Relaxed structures from a DFT study of Cr at the Σ5 (310)[001] symmetric tilt grain boundary in fcc Ir

They can include metastable forms and reference structures, such as a clean host or a free molecule. Learned potentials proposed many of the starting structures, and made any amorphous part.

A periodic cell (CrIr175, net moment 0.9 μB), relaxed in r2SCAN with the first 24 atoms held:
176
Lattice="7.69 6.0794 0 -7.69 6.0794 0 0 0 27.5599" pbc="T T T"
Ir -0.961 2.527 0.591
Ir 2.884 2.526 0.591
Ir -0.961 8.606 0.591
Ir 2.884 8.606 0.591
Ir -6.729 6.672 1.089
Ir -2.884 6.672 1.089
Ir 0.961 6.672 1.089
Ir 4.806 6.672 1.089
Ir -4.806 4.866 1.811
Ir -0.961 4.866 1.811
Ir 2.884 4.866 1.811
Ir -0.961 10.945 1.811
Ir -0.961 1.826 25.749
Ir -4.806 7.905 25.749
Ir -0.961 7.905 25.749
Ir 2.884 7.905 25.749
Ir -2.884 3.633 26.471
Ir 0.961 3.632 26.471
Ir -2.884 9.712 26.471
Ir 0.961 9.712 26.471
Ir -4.806 5.566 26.968
Ir -0.961 5.566 26.968
Ir 2.884 5.566 26.968
Ir 6.729 5.566 26.968
Ir -2.883 3.017 2.317
Ir 0.962 3.017 2.317
Ir -2.883 9.097 2.316
Ir 0.962 9.097 2.316
Ir -0.961 1.221 2.92
Ir -4.806 7.302 2.914
Ir -0.961 7.301 2.915
Ir 2.883 7.302 2.914
Ir -6.731 5.449 3.541
Ir -2.886 5.449 3.541
Ir 0.96 5.449 3.541
Ir 4.805 5.449 3.541
Ir -0.963 3.637 4.188
Ir 2.883 3.637 4.186
Ir -0.963 9.716 4.19
Ir 2.88 9.716 4.186
Ir 0.966 1.826 4.761
Ir -2.884 7.904 4.76
Ir 0.96 7.904 4.759
Ir 4.799 7.905 4.762
Ir -4.808 6.069 5.361
Ir -0.962 6.074 5.361
Ir 2.884 6.069 5.361
Ir 6.728 6.077 5.352
Ir -2.886 4.256 5.977
Ir 0.96 4.256 5.978
Ir 4.807 4.255 5.983
Ir 0.957 10.335 5.984
Ir -0.963 2.412 6.607
Ir 2.88 2.414 6.6
Ir -0.962 8.497 6.613
Ir 2.886 8.493 6.599
Ir -6.731 6.694 7.178
Ir -2.884 6.699 7.179
Ir 0.957 6.699 7.179
Ir 4.805 6.694 7.179
Ir -0.963 4.849 7.801
Ir -4.812 4.859 7.806
Ir 2.886 4.859 7.806
Ir -0.963 10.921 7.82
Ir -2.89 3.038 8.423
Ir 0.962 3.038 8.423
Ir -2.875 9.122 8.435
Ir 0.947 9.122 8.435
Ir -0.964 1.198 9.025
Ir -4.8 7.293 9.023
Ir -0.964 7.308 9.035
Ir 2.873 7.292 9.023
Ir -6.75 5.461 9.594
Ir -2.887 5.479 9.591
Ir 0.961 5.479 9.591
Ir 4.825 5.461 9.594
Ir -0.963 3.661 10.241
Ir 2.893 3.663 10.237
Ir 2.871 9.743 10.237
Cr -0.964 9.738 10.294
Ir 0.958 1.807 10.866
Ir -2.872 7.905 10.859
Ir 0.942 7.905 10.859
Ir 4.803 7.886 10.866
Ir 6.725 6.085 11.445
Ir -4.822 6.092 11.465
Ir -0.965 6.106 11.46
Ir 2.891 6.091 11.465
Ir -2.893 4.249 11.962
Ir 0.961 4.249 11.962
Ir 4.813 4.244 11.95
Ir 0.946 10.322 11.95
Ir 2.88 2.435 12.687
Ir -0.965 2.46 12.702
Ir -0.964 8.519 12.671
Ir 2.881 8.514 12.687
Ir -6.739 6.584 13.183
Ir -2.893 6.585 13.183
Ir 0.964 6.585 13.183
Ir 4.812 6.583 13.183
Ir -2.885 3.551 14.367
Ir 0.961 3.551 14.367
Ir -2.88 9.628 14.362
Ir 0.956 9.628 14.362
Ir -4.812 5.479 14.862
Ir -0.963 5.483 14.863
Ir 2.884 5.479 14.862
Ir 6.727 5.482 14.868
Ir 0.956 1.21 15.585
Ir -2.887 7.29 15.584
Ir 0.957 7.29 15.583
Ir 4.805 7.29 15.585
Ir -0.964 3.06 16.091
Ir 2.882 3.059 16.087
Ir -0.964 9.137 16.092
Ir 2.88 9.139 16.087
Ir -2.888 4.854 16.689
Ir 0.959 4.854 16.689
Ir 4.803 4.853 16.688
Ir 0.958 10.932 16.689
Ir -4.809 6.707 17.314
Ir -0.963 6.706 17.314
Ir 2.882 6.707 17.314
Ir 6.726 6.706 17.316
Ir -2.885 2.439 17.963
Ir 0.961 2.439 17.963
Ir -2.884 8.518 17.963
Ir 0.961 8.518 17.963
Ir -4.808 4.251 18.531
Ir -0.963 4.251 18.531
Ir 2.882 4.251 18.531
Ir -0.963 10.331 18.532
Ir -6.731 6.082 19.135
Ir -2.886 6.082 19.135
Ir 0.959 6.082 19.135
Ir 4.803 6.082 19.135
Ir -0.962 1.818 19.754
Ir -4.807 7.897 19.754
Ir -0.962 7.897 19.753
Ir 2.883 7.897 19.754
Ir -2.885 3.66 20.381
Ir 0.959 3.66 20.381
Ir -2.885 9.739 20.381
Ir 0.96 9.739 20.381
Ir -4.807 5.455 20.952
Ir -0.962 5.455 20.952
Ir 2.883 5.455 20.952
Ir 6.728 5.455 20.953
Ir 0.96 1.217 21.579
Ir -2.885 7.297 21.58
Ir 0.96 7.297 21.58
Ir 4.805 7.297 21.579
Ir -0.961 3.033 22.199
Ir 2.884 3.033 22.199
Ir -0.961 9.112 22.199
Ir 2.884 9.112 22.198
Ir -2.884 4.864 22.802
Ir 0.961 4.864 22.802
Ir 4.806 4.863 22.802
Ir 0.961 10.943 22.802
Ir -4.808 6.676 23.371
Ir -0.963 6.676 23.371
Ir 2.882 6.676 23.37
Ir 6.727 6.676 23.37
Ir -2.884 2.408 24.018
Ir 0.961 2.409 24.019
Ir -2.884 8.488 24.019
Ir 0.961 8.488 24.019
Ir -4.806 4.261 24.644
Ir -0.96 4.261 24.644
Ir 2.885 4.261 24.644
Ir -0.96 10.341 24.644
Ir -6.728 6.056 25.243
Ir -2.883 6.056 25.243
Ir 0.962 6.056 25.243
Ir 4.807 6.056 25.243

A periodic cell (CrIr175, net moment 1.3 μB), relaxed in r2SCAN with the first 24 atoms held:
176
Lattice="7.69 6.0794 0 -7.69 6.0794 0 0 0 27.5599" pbc="T T T"
Ir -0.961 2.527 0.591
Ir 2.884 2.526 0.591
Ir -0.961 8.606 0.591
Ir 2.884 8.606 0.591
Ir -6.729 6.672 1.089
Ir -2.884 6.672 1.089
Ir 0.961 6.672 1.089
Ir 4.806 6.672 1.089
Ir -4.806 4.866 1.811
Ir -0.961 4.866 1.811
Ir 2.884 4.866 1.811
Ir -0.961 10.945 1.811
Ir -0.961 1.826 25.749
Ir -4.806 7.905 25.749
Ir -0.961 7.905 25.749
Ir 2.884 7.905 25.749
Ir -2.884 3.633 26.471
Ir 0.961 3.632 26.471
Ir -2.884 9.712 26.471
Ir 0.961 9.712 26.471
Ir -4.806 5.566 26.968
Ir -0.961 5.566 26.968
Ir 2.884 5.566 26.968
Ir 6.729 5.566 26.968
Ir -2.883 3.018 2.316
Ir 0.962 3.017 2.314
Ir -2.883 9.097 2.316
Ir 0.962 9.097 2.314
Ir -0.962 1.223 2.914
Ir -4.806 7.303 2.915
Ir -0.962 7.302 2.915
Ir 2.884 7.302 2.914
Ir -6.73 5.449 3.54
Ir -2.885 5.448 3.541
Ir 0.959 5.449 3.54
Ir 4.804 5.45 3.546
Ir -0.963 3.637 4.188
Ir 2.882 3.637 4.187
Ir -0.963 9.717 4.188
Ir 2.882 9.716 4.188
Ir 0.962 1.825 4.756
Ir -2.885 7.903 4.76
Ir 0.958 7.904 4.755
Ir 4.805 7.905 4.757
Ir -4.807 6.073 5.362
Ir -0.962 6.073 5.361
Ir 2.879 6.074 5.36
Ir 6.731 6.074 5.36
Ir -2.885 4.258 5.981
Ir 0.961 4.253 5.98
Ir 4.804 4.261 5.975
Ir 0.958 10.332 5.98
Ir -0.963 2.416 6.605
Ir 2.883 2.415 6.608
Ir -0.963 8.494 6.608
Ir 2.882 8.495 6.605
Ir -6.737 6.696 7.168
Ir -2.886 6.7 7.183
Ir 0.966 6.696 7.169
Ir 4.804 6.698 7.179
Ir -4.806 4.858 7.805
Ir -0.965 4.858 7.805
Ir 2.882 4.854 7.805
Ir -0.962 10.934 7.806
Ir -2.886 3.035 8.421
Ir 0.959 3.044 8.422
Ir -2.886 9.109 8.433
Ir 0.958 9.123 8.422
Ir -0.96 1.206 9.026
Ir -4.795 7.294 9.039
Ir -0.977 7.293 9.04
Ir 2.877 7.285 9.026
Ir -6.722 5.481 9.589
Ir -2.886 5.499 9.605
Ir 0.951 5.481 9.589
Ir 4.804 5.468 9.594
Ir 2.9 3.645 10.245
Ir -0.961 3.666 10.24
Ir -0.982 9.725 10.244
Ir 2.879 9.745 10.24
Ir 0.967 1.811 10.865
Cr -2.887 7.889 10.867
Ir 0.949 7.89 10.865
Ir 4.803 7.892 10.868
Ir -4.791 6.118 11.457
Ir -0.986 6.118 11.457
Ir 2.878 6.096 11.463
Ir 6.727 6.096 11.463
Ir 0.969 4.247 11.97
Ir 4.802 4.236 11.952
Ir -2.888 4.259 11.964
Ir 0.945 10.327 11.97
Ir -0.962 2.443 12.687
Ir 2.902 2.433 12.661
Ir -0.986 8.512 12.662
Ir 2.878 8.522 12.686
Ir -6.728 6.586 13.185
Ir -2.887 6.599 13.173
Ir 0.955 6.585 13.185
Ir 4.803 6.583 13.188
Ir -2.884 3.552 14.366
Ir 0.956 3.552 14.369
Ir -2.885 9.626 14.361
Ir 0.964 9.631 14.369
Ir -4.81 5.484 14.864
Ir -0.963 5.484 14.863
Ir 2.881 5.481 14.865
Ir 6.726 5.481 14.864
Ir 0.958 1.212 15.586
Ir -2.887 7.289 15.585
Ir 0.957 7.292 15.587
Ir 4.803 7.292 15.586
Ir -0.966 3.061 16.093
Ir 2.879 3.06 16.089
Ir -0.963 9.139 16.089
Ir 2.883 9.141 16.093
Ir -2.887 4.856 16.689
Ir 0.959 4.856 16.693
Ir 4.803 4.853 16.687
Ir 0.956 10.935 16.693
Ir -4.808 6.707 17.315
Ir -0.964 6.707 17.315
Ir 2.882 6.708 17.316
Ir 6.726 6.708 17.316
Ir -2.884 2.441 17.964
Ir 0.961 2.44 17.964
Ir -2.884 8.521 17.964
Ir 0.96 8.519 17.964
Ir -4.809 4.253 18.533
Ir -0.963 4.253 18.533
Ir 2.881 4.253 18.531
Ir -0.964 10.332 18.531
Ir -6.731 6.083 19.136
Ir -2.886 6.084 19.136
Ir 0.958 6.083 19.136
Ir 4.804 6.083 19.135
Ir -0.962 1.819 19.755
Ir -4.807 7.899 19.754
Ir -0.962 7.899 19.754
Ir 2.883 7.899 19.755
Ir -2.885 3.661 20.383
Ir 0.959 3.661 20.382
Ir -2.885 9.74 20.38
Ir 0.96 9.741 20.382
Ir -4.807 5.456 20.953
Ir -0.962 5.456 20.953
Ir 2.883 5.456 20.953
Ir 6.728 5.456 20.953
Ir 0.96 1.218 21.58
Ir -2.885 7.298 21.58
Ir 0.959 7.298 21.58
Ir 4.804 7.298 21.58
Ir -0.961 3.033 22.199
Ir 2.884 3.034 22.199
Ir -0.961 9.113 22.199
Ir 2.884 9.113 22.199
Ir -2.884 4.864 22.803
Ir 0.961 4.864 22.803
Ir 4.806 4.864 22.802
Ir 0.961 10.944 22.803
Ir -4.808 6.677 23.371
Ir -0.963 6.677 23.371
Ir 2.882 6.677 23.371
Ir 6.727 6.677 23.371
Ir -2.884 2.409 24.019
Ir 0.961 2.409 24.019
Ir -2.884 8.489 24.019
Ir 0.961 8.488 24.019
Ir -4.805 4.262 24.645
Ir -0.96 4.262 24.645
Ir 2.885 4.262 24.644
Ir -0.961 10.341 24.644
Ir -6.728 6.056 25.244
Ir -2.883 6.056 25.244
Ir 0.962 6.056 25.244
Ir 4.807 6.056 25.244

A periodic cell (CrIr175, net moment 1.2 μB), relaxed in r2SCAN with the first 24 atoms held:
176
Lattice="7.69 6.0794 0 -7.69 6.0794 0 0 0 27.5599" pbc="T T T"
Ir -0.961 2.527 0.591
Ir 2.884 2.526 0.591
Ir -0.961 8.606 0.591
Ir 2.884 8.606 0.591
Ir -6.729 6.672 1.089
Ir -2.884 6.672 1.089
Ir 0.961 6.672 1.089
Ir 4.806 6.672 1.089
Ir -4.806 4.866 1.811
Ir -0.961 4.866 1.811
Ir 2.884 4.866 1.811
Ir -0.961 10.945 1.811
Ir -0.961 1.826 25.749
Ir -4.806 7.905 25.749
Ir -0.961 7.905 25.749
Ir 2.884 7.905 25.749
Ir -2.884 3.633 26.471
Ir 0.961 3.632 26.471
Ir -2.884 9.712 26.471
Ir 0.961 9.712 26.471
Ir -4.806 5.566 26.968
Ir -0.961 5.566 26.968
Ir 2.884 5.566 26.968
Ir 6.729 5.566 26.968
Ir -2.883 3.019 2.316
Ir 0.962 3.018 2.316
Ir -2.884 9.097 2.315
Ir 0.963 9.097 2.315
Ir -0.962 1.225 2.915
Ir -4.807 7.303 2.914
Ir -0.961 7.304 2.915
Ir 2.884 7.303 2.914
Ir -6.731 5.451 3.541
Ir -2.885 5.451 3.541
Ir 0.959 5.451 3.541
Ir 4.805 5.451 3.541
Ir -0.963 3.639 4.188
Ir 2.881 3.639 4.188
Ir -0.963 9.718 4.192
Ir 2.882 9.718 4.188
Ir 0.961 1.827 4.757
Ir -2.886 7.906 4.757
Ir 0.961 7.907 4.757
Ir 4.804 7.906 4.757
Ir -4.805 6.076 5.358
Ir -0.962 6.075 5.362
Ir 2.88 6.076 5.358
Ir 6.728 6.076 5.359
Ir -2.884 4.26 5.982
Ir 0.958 4.26 5.981
Ir 4.799 4.262 5.982
Ir 0.964 10.341 5.982
Ir -0.963 2.419 6.608
Ir 2.884 2.417 6.608
Ir -0.963 8.506 6.592
Ir 2.88 8.496 6.608
Ir -6.73 6.702 7.176
Ir -2.882 6.703 7.183
Ir 0.955 6.703 7.183
Ir 4.802 6.702 7.175
Ir -4.808 4.861 7.8
Ir -0.963 4.861 7.812
Ir 2.882 4.861 7.8
Ir -0.963 10.941 7.807
Ir -2.885 3.046 8.423
Ir 0.956 3.046 8.423
Ir -2.885 9.123 8.423
Ir 0.957 9.123 8.423
Ir -0.964 1.206 9.022
Ir -4.806 7.295 9.028
Ir -0.964 7.283 9.038
Ir 2.878 7.296 9.028
Ir -6.727 5.477 9.593
Ir -2.869 5.485 9.606
Ir 0.943 5.485 9.605
Ir 4.8 5.477 9.593
Ir 2.871 3.674 10.238
Ir -0.964 9.738 10.246
Ir 2.891 9.753 10.237
Ir -0.964 3.681 10.258
Ir 0.96 1.82 10.865
Ir -2.862 7.876 10.871
Ir 0.932 7.875 10.871
Ir 4.8 7.899 10.865
Ir -4.801 6.101 11.466
Cr -0.966 6.128 11.52
Ir 2.869 6.101 11.466
Ir 6.724 6.103 11.461
Ir -2.889 4.265 11.969
Ir 0.956 4.266 11.969
Ir 4.797 4.251 11.968
Ir 0.961 10.33 11.968
Ir 2.893 2.439 12.689
Ir -0.965 2.46 12.677
Ir -0.965 8.516 12.685
Ir 2.868 8.518 12.69
Ir -6.73 6.591 13.185
Ir -2.888 6.596 13.177
Ir 0.957 6.596 13.177
Ir 4.8 6.591 13.185
Ir -2.887 3.545 14.369
Ir 0.963 3.546 14.368
Ir -2.889 9.621 14.368
Ir 0.965 9.62 14.368
Ir -0.963 5.478 14.839
Ir -4.81 5.469 14.868
Ir 2.883 5.469 14.867
Ir 6.726 5.475 14.861
Ir 0.958 1.204 15.587
Ir -2.883 7.281 15.587
Ir 0.953 7.281 15.588
Ir 4.802 7.284 15.587
Ir -0.964 3.055 16.09
Ir 2.88 3.05 16.093
Ir -0.964 9.131 16.087
Ir 2.882 9.129 16.093
Ir -2.885 4.848 16.689
Ir 0.956 4.848 16.689
Ir 4.804 4.847 16.69
Ir 0.957 10.927 16.69
Ir -4.807 6.7 17.315
Ir -0.964 6.698 17.316
Ir 2.88 6.7 17.315
Ir 6.726 6.702 17.316
Ir -2.883 2.433 17.964
Ir 0.96 2.433 17.964
Ir -2.884 8.513 17.964
Ir 0.961 8.513 17.965
Ir -4.809 4.246 18.532
Ir -0.963 4.246 18.532
Ir 2.882 4.246 18.532
Ir -0.963 10.326 18.529
Ir -6.731 6.077 19.136
Ir -2.887 6.077 19.136
Ir 0.959 6.077 19.136
Ir 4.803 6.077 19.136
Ir -0.962 1.814 19.755
Ir -4.807 7.893 19.755
Ir -0.962 7.892 19.754
Ir 2.883 7.893 19.755
Ir -2.886 3.656 20.382
Ir 0.96 3.656 20.382
Ir -2.886 9.735 20.38
Ir 0.96 9.735 20.38
Ir -4.807 5.451 20.954
Ir -0.962 5.451 20.953
Ir 2.883 5.451 20.954
Ir 6.728 5.451 20.953
Ir 0.96 1.214 21.58
Ir -2.885 7.294 21.58
Ir 0.96 7.293 21.58
Ir 4.805 7.294 21.58
Ir -0.961 3.03 22.199
Ir 2.884 3.03 22.2
Ir -0.961 9.109 22.198
Ir 2.884 9.11 22.2
Ir -2.884 4.861 22.803
Ir 0.961 4.861 22.803
Ir 4.806 4.861 22.802
Ir 0.961 10.94 22.802
Ir -4.808 6.674 23.371
Ir -0.963 6.674 23.371
Ir 2.882 6.674 23.371
Ir 6.727 6.674 23.371
Ir -2.884 2.407 24.019
Ir 0.961 2.407 24.019
Ir -2.884 8.486 24.019
Ir 0.961 8.486 24.019
Ir -4.806 4.26 24.644
Ir -0.96 4.26 24.645
Ir 2.885 4.26 24.644
Ir -0.96 10.339 24.644
Ir -6.728 6.055 25.243
Ir -2.883 6.055 25.243
Ir 0.962 6.055 25.243
Ir 4.807 6.055 25.243

A periodic cell (CrIr175, net moment 1.3 μB), relaxed in r2SCAN with the first 24 atoms held:
176
Lattice="7.69 6.0794 0 -7.69 6.0794 0 0 0 27.5599" pbc="T T T"
Ir -0.961 2.527 0.591
Ir 2.884 2.526 0.591
Ir -0.961 8.606 0.591
Ir 2.884 8.606 0.591
Ir -6.729 6.672 1.089
Ir -2.884 6.672 1.089
Ir 0.961 6.672 1.089
Ir 4.806 6.672 1.089
Ir -4.806 4.866 1.811
Ir -0.961 4.866 1.811
Ir 2.884 4.866 1.811
Ir -0.961 10.945 1.811
Ir -0.961 1.826 25.749
Ir -4.806 7.905 25.749
Ir -0.961 7.905 25.749
Ir 2.884 7.905 25.749
Ir -2.884 3.633 26.471
Ir 0.961 3.632 26.471
Ir -2.884 9.712 26.471
Ir 0.961 9.712 26.471
Ir -4.806 5.566 26.968
Ir -0.961 5.566 26.968
Ir 2.884 5.566 26.968
Ir 6.729 5.566 26.968
Ir -2.883 3.014 2.32
Ir 0.962 3.018 2.317
Ir -2.883 9.096 2.316
Ir 0.962 9.097 2.316
Ir -0.959 1.222 2.914
Ir -4.806 7.302 2.915
Ir -0.961 7.302 2.915
Ir 2.881 7.301 2.915
Ir -6.731 5.449 3.542
Ir -2.886 5.45 3.542
Ir 0.96 5.449 3.541
Ir 4.805 5.451 3.543
Ir -0.964 3.636 4.189
Ir 2.882 3.638 4.189
Ir -0.963 9.717 4.19
Ir 2.882 9.716 4.189
Ir 0.961 1.824 4.758
Ir -2.884 7.904 4.758
Ir 0.96 7.903 4.758
Ir 4.805 7.904 4.769
Ir -4.807 6.072 5.36
Ir -0.962 6.072 5.36
Ir 2.884 6.072 5.362
Ir 6.726 6.072 5.362
Ir -2.885 4.258 5.98
Ir 0.961 4.258 5.98
Ir 4.804 4.254 5.983
Ir 0.958 10.337 5.979
Ir -0.959 2.416 6.613
Ir 2.882 2.416 6.609
Ir -0.962 8.496 6.609
Ir 2.878 8.496 6.613
Ir -6.732 6.695 7.18
Ir -2.886 6.702 7.18
Ir 0.961 6.695 7.18
Ir 4.804 6.7 7.179
Ir -4.809 4.859 7.804
Ir -0.962 4.859 7.804
Ir 2.884 4.855 7.812
Ir -0.965 10.934 7.813
Ir -2.887 3.044 8.43
Ir 0.948 3.038 8.411
Ir -2.887 9.124 8.434
Ir 0.969 9.118 8.412
Ir -0.965 1.205 9.032
Ir -4.807 7.292 9.027
Ir -0.965 7.292 9.027
Ir 2.881 7.284 9.033
Ir -6.733 5.479 9.598
Ir -2.886 5.474 9.593
Ir 0.962 5.478 9.598
Ir 4.804 5.457 9.616
Ir -0.96 3.662 10.244
Ir 2.878 9.742 10.245
Ir 2.896 3.666 10.271
Ir -0.978 9.745 10.27
Ir 0.972 1.822 10.867
Ir -2.887 7.912 10.872
Ir 0.943 7.901 10.867
Ir 4.802 7.879 10.878
Ir -4.814 6.102 11.464
Ir -0.962 6.102 11.465
Ir 2.889 6.09 11.464
Ir 6.714 6.09 11.464
Ir -2.888 4.248 11.967
Ir 0.968 4.25 11.97
Cr 4.801 4.253 11.984
Ir 0.945 10.329 11.971
Ir -0.963 2.439 12.692
Ir 2.899 2.451 12.69
Ir -0.983 8.529 12.69
Ir 2.879 8.519 12.692
Ir 4.803 6.549 13.177
Ir -6.738 6.591 13.188
Ir -2.888 6.592 13.181
Ir 0.964 6.591 13.188
Ir -2.885 9.656 14.334
Ir 0.956 3.547 14.37
Ir -2.884 3.554 14.369
Ir 0.964 9.627 14.37
Ir -4.81 5.482 14.862
Ir -0.963 5.482 14.861
Ir 2.879 5.478 14.852
Ir 6.728 5.478 14.852
Ir 0.958 1.21 15.587
Ir -2.887 7.298 15.577
Ir 0.958 7.29 15.587
Ir 4.802 7.288 15.581
Ir -0.966 3.06 16.09
Ir 2.884 3.06 16.08
Ir -0.968 9.139 16.079
Ir 2.882 9.139 16.09
Ir -2.887 4.856 16.69
Ir 0.959 4.855 16.688
Ir 4.803 4.856 16.681
Ir 0.956 10.935 16.688
Ir -4.806 6.709 17.311
Ir -0.966 6.709 17.311
Ir 2.882 6.705 17.312
Ir 6.726 6.705 17.312
Ir -2.884 2.441 17.961
Ir 0.962 2.44 17.962
Ir -2.884 8.52 17.958
Ir 0.96 8.519 17.962
Ir -4.808 4.252 18.53
Ir -0.963 4.252 18.53
Ir 2.882 4.251 18.527
Ir -0.964 10.331 18.527
Ir -6.731 6.083 19.133
Ir -2.887 6.084 19.134
Ir 0.958 6.083 19.133
Ir 4.803 6.083 19.133
Ir -0.961 1.818 19.751
Ir -4.807 7.899 19.752
Ir -0.962 7.899 19.752
Ir 2.882 7.898 19.751
Ir -2.886 3.661 20.379
Ir 0.96 3.661 20.38
Ir -2.885 9.74 20.379
Ir 0.959 9.74 20.38
Ir -4.807 5.456 20.952
Ir -0.962 5.456 20.951
Ir 2.883 5.455 20.951
Ir 6.728 5.456 20.95
Ir 0.96 1.218 21.578
Ir -2.885 7.298 21.579
Ir 0.959 7.297 21.578
Ir 4.805 7.297 21.577
Ir -0.961 3.033 22.197
Ir 2.884 3.034 22.198
Ir -0.961 9.113 22.198
Ir 2.884 9.112 22.197
Ir -2.884 4.864 22.801
Ir 0.961 4.864 22.801
Ir 4.806 4.864 22.801
Ir 0.961 10.943 22.802
Ir -4.808 6.677 23.37
Ir -0.963 6.677 23.37
Ir 2.882 6.677 23.369
Ir 6.727 6.677 23.369
Ir -2.884 2.409 24.017
Ir 0.961 2.409 24.018
Ir -2.884 8.488 24.018
Ir 0.961 8.488 24.018
Ir -4.805 4.262 24.644
Ir -0.961 4.261 24.643
Ir 2.885 4.262 24.644
Ir -0.96 10.341 24.644
Ir -6.728 6.056 25.243
Ir -2.883 6.056 25.243
Ir 0.962 6.056 25.243
Ir 4.807 6.056 25.242

A periodic cell (CrIr175, net moment 2.3 μB), relaxed in r2SCAN with the first 24 atoms held:
176
Lattice="7.69 6.0794 0 -7.69 6.0794 0 0 0 27.5599" pbc="T T T"
Ir -0.961 2.527 0.591
Ir 2.884 2.526 0.591
Ir -0.961 8.606 0.591
Ir 2.884 8.606 0.591
Ir -6.729 6.672 1.089
Ir -2.884 6.672 1.089
Ir 0.961 6.672 1.089
Ir 4.806 6.672 1.089
Ir -4.806 4.866 1.811
Ir -0.961 4.866 1.811
Ir 2.884 4.866 1.811
Ir -0.961 10.945 1.811
Ir -0.961 1.826 25.749
Ir -4.806 7.905 25.749
Ir -0.961 7.905 25.749
Ir 2.884 7.905 25.749
Ir -2.884 3.633 26.471
Ir 0.961 3.632 26.471
Ir -2.884 9.712 26.471
Ir 0.961 9.712 26.471
Ir -4.806 5.566 26.968
Ir -0.961 5.566 26.968
Ir 2.884 5.566 26.968
Ir 6.729 5.566 26.968
Ir -2.882 3.014 2.316
Ir 0.961 3.014 2.316
Ir -2.883 9.095 2.314
Ir 0.962 9.095 2.314
Ir -0.962 1.217 2.919
Ir -4.806 7.3 2.913
Ir -0.961 7.299 2.913
Ir 2.883 7.299 2.913
Ir -6.729 5.445 3.54
Ir -2.885 5.445 3.54
Ir 0.959 5.446 3.54
Ir 4.804 5.445 3.54
Ir -0.964 3.632 4.187
Ir 2.881 3.632 4.186
Ir -0.963 9.712 4.187
Ir 2.882 9.711 4.186
Ir 0.961 1.819 4.756
Ir -2.883 7.898 4.756
Ir 0.959 7.898 4.756
Ir 4.805 7.898 4.757
Ir -4.806 6.066 5.357
Ir -0.962 6.066 5.358
Ir 2.882 6.065 5.357
Ir 6.728 6.064 5.368
Ir -2.887 4.249 5.977
Ir 0.96 4.249 5.978
Ir 4.804 4.249 5.977
Ir 0.959 10.328 5.977
Ir -0.963 2.407 6.604
Ir 2.887 2.409 6.601
Ir -0.963 8.484 6.607
Ir 2.878 8.488 6.601
Ir -6.724 6.693 7.178
Ir -2.885 6.689 7.178
Ir 0.959 6.689 7.177
Ir 4.797 6.693 7.179
Ir -4.811 4.845 7.803
Ir -0.963 4.846 7.802
Ir 2.885 4.845 7.803
Ir -0.963 10.931 7.791
Ir -2.89 3.03 8.416
Ir 0.961 3.029 8.416
Ir -2.881 9.109 8.427
Ir 0.953 9.109 8.427
Ir -0.964 1.198 9.026
Ir -4.809 7.277 9.017
Ir -0.964 7.281 9.037
Ir 2.881 7.278 9.017
Ir -6.736 5.458 9.591
Ir -2.885 5.466 9.592
Ir 0.958 5.466 9.592
Ir 4.809 5.459 9.591
Ir -0.964 3.63 10.23
Ir 2.885 3.648 10.238
Ir 2.877 9.728 10.238
Ir -0.963 9.732 10.261
Ir 0.962 1.79 10.864
Ir -2.862 7.878 10.889
Ir 0.931 7.878 10.889
Ir 4.798 7.87 10.864
Ir -0.966 6.062 11.448
Ir -4.805 6.088 11.452
Ir 2.874 6.088 11.452
Ir 6.724 6.068 11.469
Ir -2.887 4.227 11.956
Ir 0.955 4.227 11.956
Ir 4.793 4.231 11.972
Ir 0.965 10.31 11.973
Ir -0.965 2.427 12.69
Ir 2.895 2.425 12.691
Ir 2.865 8.504 12.692
Cr -0.967 8.471 12.838
Ir -6.725 6.579 13.189
Ir -2.899 6.552 13.183
Ir 0.97 6.551 13.183
Ir 4.796 6.578 13.189
Ir -2.884 3.563 14.366
Ir 0.96 3.563 14.366
Ir -2.924 9.664 14.373
Ir 0.998 9.663 14.373
Ir -4.802 5.503 14.886
Ir -0.964 5.5 14.857
Ir 2.873 5.504 14.887
Ir 6.726 5.486 14.859
Ir 0.958 1.224 15.588
Ir -2.887 7.31 15.574
Ir 0.957 7.309 15.574
Ir 4.802 7.304 15.589
Ir -0.964 3.075 16.092
Ir 2.87 3.073 16.104
Ir -0.965 9.157 16.053
Ir 2.892 9.153 16.104
Ir -2.884 4.872 16.693
Ir 0.954 4.871 16.694
Ir 4.804 4.871 16.698
Ir 0.957 10.95 16.698
Ir -4.805 6.722 17.317
Ir -0.964 6.724 17.311
Ir 2.878 6.721 17.317
Ir 6.726 6.719 17.319
Ir -2.883 2.453 17.967
Ir 0.959 2.453 17.968
Ir -2.881 8.533 17.959
Ir 0.957 8.533 17.959
Ir -4.809 4.265 18.535
Ir -0.963 4.264 18.534
Ir 2.881 4.265 18.535
Ir -0.964 10.344 18.532
Ir -6.731 6.095 19.14
Ir -2.885 6.096 19.135
Ir 0.956 6.096 19.135
Ir 4.803 6.096 19.14
Ir -0.962 1.829 19.756
Ir -4.805 7.91 19.756
Ir -0.962 7.91 19.752
Ir 2.881 7.91 19.756
Ir -2.886 3.67 20.384
Ir 0.96 3.67 20.384
Ir -2.886 9.75 20.381
Ir 0.96 9.749 20.381
Ir -4.806 5.465 20.954
Ir -0.962 5.465 20.953
Ir 2.882 5.465 20.954
Ir 6.728 5.465 20.955
Ir 0.962 1.227 21.581
Ir -2.885 7.305 21.58
Ir 0.959 7.306 21.58
Ir 4.803 7.306 21.581
Ir -0.961 3.04 22.2
Ir 2.884 3.041 22.201
Ir -0.961 9.119 22.199
Ir 2.884 9.12 22.201
Ir -2.884 4.87 22.804
Ir 0.961 4.87 22.804
Ir 4.806 4.87 22.803
Ir 0.961 10.949 22.803
Ir -4.807 6.682 23.372
Ir -0.963 6.682 23.371
Ir 2.881 6.682 23.372
Ir 6.727 6.681 23.37
Ir -2.884 2.413 24.02
Ir 0.961 2.413 24.02
Ir -2.884 8.493 24.02
Ir 0.961 8.492 24.02
Ir -4.805 4.264 24.645
Ir -0.96 4.264 24.645
Ir 2.885 4.264 24.645
Ir -0.96 10.344 24.645
Ir -6.728 6.058 25.244
Ir -2.883 6.058 25.244
Ir 0.962 6.059 25.244
Ir 4.807 6.058 25.244
